r2SCAN meta-GGA run on Zn6P3N in P42/nmc, tetragonal finished: misfit strain for the best symmetry-preserving match to Si(001) = 1.2 %, minimum coincidence cell area A_min on Si(001) (misfit ≤ 2%) = 59 Å², ε_misfit for the best simple lattice match to Si(001) without symmetry breaking = 1.2 %, in-plane strain for the best simple epitaxial match to the silicon (001) substrate = 1.2 %
r2SCAN meta-GGA run on diamond-cubic Ge in Fd-3m finished: misfit strain for the best symmetry-preserving match to Si(001) = 4.0 %, minimum coincidence cell area A_min on Si(001) (misfit ≤ 2%) = 133 Å², ε_misfit for the best simple lattice match to Si(001) without symmetry breaking = 4.0 %, in-plane strain for the best simple epitaxial match to the silicon (001) substrate = 4.0 %
r2SCAN meta-GGA run on PZT 25/75 in I4mm, tetragonal finished: misfit strain for the best symmetry-preserving match to Si(001) = 2.1 %, ε_misfit for the best simple lattice match to Si(001) without symmetry breaking = 2.1 %, in-plane strain for the best simple epitaxial match to the silicon (001) substrate = 2.1 %
r2SCAN meta-GGA run on Ge2SiAs4 in I-4 finished: misfit strain for the best symmetry-preserving match to Si(001) = 0.6 %, minimum coincidence cell area A_min on Si(001) (misfit ≤ 2%) = 30 Å², ε_misfit for the best simple lattice match to Si(001) without symmetry breaking = 0.6 %, in-plane strain for the best simple epitaxial match to the silicon (001) substrate = 0.6 %
r2SCAN meta-GGA run on Zn4SiP4 in P-4m2, tetragonal finished: misfit strain for the best symmetry-preserving match to Si(001) = 0.4 %, minimum coincidence cell area A_min on Si(001) (misfit ≤ 2%) = 59 Å², ε_misfit for the best simple lattice match to Si(001) without symmetry breaking = 0.4 %, in-plane strain for the best simple epitaxial match to the silicon (001) substrate = 0.4 %
r2SCAN meta-GGA run on Zn7Be5P8 in P-4m2, tetragonal finished: misfit strain for the best symmetry-preserving match to Si(001) = 0.4 %, minimum coincidence cell area A_min on Si(001) (misfit ≤ 2%) = 59 Å², ε_misfit for the best simple lattice match to Si(001) without symmetry breaking = 0.4 %, in-plane strain for the best simple epitaxial match to the silicon (001) substrate = 0.4 %